Simulation summary

| formula | space group | functional | remark | energy of mixing from Zr2CoGe and Ti2CoGe in the Pmc21 structure [meV/atom] |
|---|---|---|---|---|
| Co2Ti3ZrGe2 | Pm | GGA-PBEsol | doubtful: the cell and its end members may not have kept one structure | -3.499 |